| Formula | Symmetry | Functional | Remark | Energy relative to the composition-weighted average of Sr₃AlN₃ and Sr₃InN₃ in their P63/m forms [meV atom⁻¹] |
|---|---|---|---|---|
| Al1 In1 N6 Sr6 | P6̄, No. 174 | r²SCAN | doubtful: it includes the strain energy of another functional's geometry | 5.874 |